Within MS-PBEl, the (112̄0) surface of Na₂CdSTe in No. 156 (t_film = 9.1 Å) (remark: doubtful: it includes the strain energy of another functional's geometry) is found to have a surface energy per unit area of 0.27 J/m^2.

The (100) surface of Ti₃CN₂ in No. 129 (t_film = 6.0 Å) was studied in HSE12s (remark: doubtful: it includes the strain energy of another functional's geometry), where its surface energy per unit area equals 3.47 J/m^2.

The (110) surface of Ag-Zn-Ga compound AgZn₂Ga in No. 123 (t_film = 9.6 Å) was studied in GGA-PBEsol, where its surface energy per unit area equals 0.54 J/m^2.

The (010) surface of IrPTe in No. 31 (t_film = 9.8 Å) was studied in WC (remark: doubtful: it includes the strain energy of another functional's geometry), where its surface energy per unit area equals 1.46 J/m^2.

The (001) surface of IrNiSi (iridium nickel silicide) in No. 129 (t_film = 11.9 Å) was studied in PET-OMat-S (machine-learned potential), where its surface energy per unit area equals 2.18 J/m^2.

Within GGA-PBEsol, the (010) surface of Sc-Co-Cu compound Sc₃CoCu₂ in No. 65 (t_film = 20.2 Å) is found to have a surface energy per unit area of 1.37 J/m^2.

Within r²SCAN, the (001) surface of Sc-Au-Ga compound Sc₃Au₂Ga₄ in No. 12 (t_film = 7.3 Å) is found to have a surface energy per unit area of 1.15 J/m^2.

Within HSE06, the (111) surface of Y₆In₂N (yttrium indium nitride) in No. 225 (t_film = 11.1 Å) (remark: doubtful: it includes the strain energy of another functional's geometry) is found to have a surface energy per unit area of 1.02 J/m^2.

The (101̄1) surface of BaBi₂O₆ (barium bismuth oxide) in No. 162 (t_film = 11.1 Å) was studied in SevenNet-0+D3(BJ) (machine-learned potential), where its surface energy per unit area equals 0.77 J/m^2.

Within rVV10, the (0001) surface of Nb-Ru compound NbRu₃ in No. 194 (t_film = 8.7 Å) (remark: doubtful: it includes the strain energy of another functional's geometry) is found to have a surface energy per unit area of 2.35 J/m^2.

Within r²SCAN+D3(BJ)-ATM, the (100) surface of Sr-Sc-Pd-Al compound SrScPd₂Al in No. 119 (t_film = 4.3 Å) is found to have a surface energy per unit area of 1.18 J/m^2.

The (112̄0) surface of CaIn₂Ge₂ (calcium indium germanide) in No. 164 (t_film = 4.4 Å) was studied in HSE06 (remark: doubtful: it includes the strain energy of another functional's geometry), where its surface energy per unit area equals 0.67 J/m^2.

The (010) surface of Cu7Zn2Ga2 in Imm2 (16.2 Å film) was studied in MS-B86bl (remark: doubtful: it includes the strain energy of another functional's geometry), where its surface energy per unit area equals 1.25 J/m^2.

The (110) surface of zircon-type ScAsO4 in I41/amd (9.5 Å film) was studied in r²SCAN, where its surface energy per unit area equals 0.97 J/m^2.

The (112̄0) surface of Ir-Co-Pt compound Ir₂CoPt in No. 160 (t_film = 5.4 Å) was studied in GGA-PBEsol, where its surface energy per unit area equals 2.92 J/m^2.

The (10-10) surface of Ca3AuIn3Ge2 in P-62m (6.3 Å film) was studied in PET-OMat-S (machine-learned potential), where its surface energy per unit area equals 0.78 J/m^2.